Relaxed structures from a DFT study of the recoil ejection of F from the surface of hydroxylated monoclinic HfO2(001), with 7.6 bridging OH per nm², then modified (added HF: 0.9 per nm²)

They can include metastable forms, forms that only their symmetry keeps from distorting, and reference structures, such as a clean host or a free molecule. Many lattices were held, and may come from another functional. Learned potentials proposed many of the starting structures, and made any amorphous part.

A slab (1 F, 17 H, 32 Hf and 72 O atoms), relaxed in r2SCAN with the first 36 atoms held:
122
Lattice="10.179 0 0 0 10.3684 0 0 0 25.8" pbc="T T F"
H 3.292 1.962 2
H 8.381 1.962 2.001
H 3.289 7.146 2
H 8.379 7.145 2
O 3.831 1.323 2.473
O 8.92 1.323 2.473
O 3.829 6.508 2.472
O 8.919 6.507 2.472
H 0.565 0.193 2.641
H 5.654 0.192 2.641
H 0.564 5.377 2.64
H 5.653 5.374 2.643
O 4.339 3.886 2.775
O 9.429 3.885 2.775
O 4.34 9.069 2.774
O 9.429 9.069 2.774
O 1.188 0.791 3.1
O 6.277 0.791 3.099
O 1.187 5.975 3.099
O 6.276 5.973 3.1
Hf 2.993 4.966 3.691
Hf 8.083 4.966 3.691
Hf 2.994 10.15 3.691
Hf 8.083 10.15 3.691
Hf 5.069 2.405 3.925
Hf 10.159 2.406 3.925
Hf 5.069 7.59 3.924
Hf 10.158 7.59 3.924
O 1.733 3.438 4.218
O 6.823 3.437 4.218
O 1.733 8.621 4.218
O 6.823 8.621 4.218
O 3.591 1.225 5.029
O 8.681 1.225 5.029
O 3.591 6.409 5.028
O 8.681 6.409 5.028
O 4.027 3.888 5.304
O 9.12 3.891 5.304
O 4.026 9.075 5.307
O 9.125 9.074 5.302
O 0.815 1.647 5.836
O 5.893 1.659 5.837
O 0.81 6.833 5.834
O 5.897 6.84 5.837
Hf 2.463 2.773 6.198
Hf 7.551 2.771 6.189
Hf 2.456 7.962 6.198
Hf 7.55 7.961 6.187
Hf 4.699 0.215 6.648
Hf 4.703 5.395 6.65
Hf 9.791 5.398 6.646
Hf 9.81 0.207 6.657
O 1.3 4.266 6.929
O 6.397 4.271 6.918
O 6.405 9.477 6.897
O 1.311 9.447 6.95
O 3.125 1.323 7.609
O 8.225 1.323 7.593
O 3.125 6.514 7.598
O 8.223 6.511 7.583
O 3.613 3.828 7.861
O 8.705 3.831 7.861
O 3.628 9.026 7.871
O 8.716 9.015 7.852
O 0.361 0.881 8.54
O 5.442 0.877 8.526
O 5.43 6.049 8.52
O 0.36 6.074 8.526
Hf 2.061 4.953 8.794
Hf 7.15 4.965 8.791
Hf 7.141 10.127 8.784
Hf 2.091 10.152 8.851
Hf 9.345 2.366 9.249
Hf 9.375 7.576 9.246
Hf 4.268 2.366 9.276
Hf 4.277 7.577 9.254
O 6.029 8.57 9.477
O 0.855 3.483 9.573
O 5.952 3.514 9.584
O 0.886 8.673 9.599
O 7.787 1.242 10.171
O 2.725 1.267 10.234
O 7.859 6.429 10.162
O 2.708 6.458 10.188
O 8.265 3.93 10.408
O 3.168 3.955 10.394
O 3.208 9.12 10.433
O 8.289 9.118 10.385
O 10.041 1.732 11.231
O 5.014 1.796 11.196
O 5.018 6.895 11.216
O 10.109 6.958 11.257
Hf 1.695 7.972 11.447
Hf 6.72 8.011 11.444
Hf 1.578 2.866 11.486
Hf 6.658 2.94 11.512
Hf 8.814 0.185 11.717
Hf 8.982 5.312 11.728
Hf 3.856 5.302 11.75
Hf 3.974 0.185 11.912
O 5.66 9.554 11.943
O 0.499 4.381 12.193
O 5.542 4.383 12.233
O 0.448 9.578 12.223
H 1.073 10.278 12.555
O 2.09 1.226 12.749
O 7.45 1.341 12.8
O 2.327 6.37 12.772
O 7.526 6.464 12.774
O 2.971 3.744 12.945
H 1.641 5.666 12.877
O 2.943 8.919 12.879
O 8.018 9.039 12.939
O 8.037 3.891 12.973
H 6.895 5.791 13.096
H 6.774 0.768 13.207
H 3.66 3.157 13.289
H 8.582 8.43 13.427
H 8.552 3.252 13.475
F 4.434 0.852 13.729
H 2.35 1.387 13.668
H 2.976 8.679 13.81
